{"compound": "Au4CaMgSn2", "space_group": "R-3m, #166", "method": "r2SCAN", "calculated E_g^SOC [eV]": 0.00}
{"compound": "Mo3S2Te4", "space_group": "P3m1, #156", "method": "HSE06", "calculated E_g^SOC [eV]": 0.00}
{"compound": "Au8PdPt2", "space_group": "C2/m, #12", "method": "r2SCAN", "calculated E_g^SOC [eV]": 0.00}
{"compound": "Ni3Pt4Sb", "space_group": "I4/mmm, #139", "method": "r2SCAN", "calculated E_g^SOC [eV]": 0.00}
{"compound": "Cu4Au", "space_group": "C2/m", "method": "r2SCAN", "calculated E_g^SOC [eV]": 0.00}
{"compound": "BaHgSn", "space_group": "P63/mmc, #194", "method": "HSE06", "calculated E_g^SOC [eV]": 0.00}
{"compound": "Au3Ba3Pt2", "space_group": "Cmcm, #63", "method": "r2SCAN", "calculated E_g^SOC [eV]": 0.00}
{"compound": "Cr3P4Pt", "space_group": "Pm, #6", "method": "r2SCAN", "calculated E_g^SOC [eV]": 0.00}
{"compound": "BaBi2Pd", "space_group": "Cmmm, #65", "method": "r2SCAN+rVV10", "calculated E_g^SOC [eV]": 0.00}
{"compound": "Au2Ca2Mg", "space_group": "C2/m, #12", "method": "r2SCAN", "calculated E_g^SOC [eV]": 0.00}
{"compound": "Ca2Ni4Ga3Sn", "space_group": "P-4m2", "method": "r2SCAN", "calculated E_g^SOC [eV]": 0.00}
{"compound": "AuHfPt", "space_group": "P4/mmm, #123", "method": "r2SCAN", "calculated E_g^SOC [eV]": 0.00}
{"compound": "InMnPt6", "space_group": "P4/mmm, #123", "method": "r2SCAN", "calculated E_g^SOC [eV]": 0.00}
{"compound": "Mg3Pt7", "space_group": "C2/m", "method": "r2SCAN", "calculated E_g^SOC [eV]": 0.00}
{"compound": "BaPd3Au9", "space_group": "C2/m", "method": "r2SCAN", "calculated E_g^SOC [eV]": 0.00}
{"compound": "CuHf6Sn2", "space_group": "P-62m, #189", "method": "r2SCAN", "calculated E_g^SOC [eV]": 0.00}
{"compound": "K2MgZrMo4O16", "space_group": "C2/m", "method": "HSE06", "calculated E_g^SOC [eV]": 4.63}
{"compound": "Ca8InSn2", "space_group": "C2/m, #12", "method": "r2SCAN", "calculated E_g^SOC [eV]": 0.00}
{"compound": "Au6GeSr2Zn", "space_group": "C2/m, #12", "method": "r2SCAN", "calculated E_g^SOC [eV]": 0.00}
{"compound": "Ge2Sb2Te5", "space_group": "Cm, #8", "method": "HSE06", "calculated E_g^SOC [eV]": 0.00, "experimental value": "Ge2Sb2Te5 (amorphous): optical gap = 0.7 eV (Tauc gap, r = 2, approximate, Tauc plot)"}
{"compound": "AuPtZn6", "space_group": "C2/m, #12", "method": "r2SCAN", "calculated E_g^SOC [eV]": 0.00}
{"compound": "Hg4TeSeS2", "space_group": "I-42m", "method": "HSE06", "calculated E_g^SOC [eV]": 0.00}
{"compound": "Ir3Nb4Ru", "space_group": "Pmmm, #47", "method": "r2SCAN", "calculated E_g^SOC [eV]": 0.00}
{"compound": "SiTe", "space_group": "P-3m1, #164", "method": "HSE06", "calculated E_g^SOC [eV]": 0.00, "experimental value": "SiTe (amorphous): optical gap = 1.24 eV (mobility edge to mobility edge transition, pump-probe reflectivity)"}